underdense amorphous InGaZnO4 of density 5.24 g/cm³, O atom (bonded to 2 In and 1 Ga; to 3 In and 1 Ga without the defect; 3.12 Å from the defect) at an O vacancy holding one H (charge +1; as H on metal; the missing O was bonded to 1 In, 2 Ga and 1 Zn; nearest metals Ga at 2.0 Å, Ga at 2.0 Å, Zn at 2.1 Å, In at 2.4 Å and Zn at 3.7 Å) | HSE06 on r²SCAN geometries (remark: such values missed their lab check; a learned potential made the glass; the structure isn't a minimum in HSE06) | quadrupole coupling C_Q of ¹⁷O 3.86 MHz